Computed values

* film of hexagonal BaAg5 (0001) on cubic calcium selenide (100): r2SCAN+rVV10 shortest distance across 2.72 Å, interface dipole 1.25 eV
* film of cubic YZn (100) on cubic zinc sulfide (110), fit 2: r2SCAN+rVV10 shortest distance across 2.66 Å, interface dipole -1.12 eV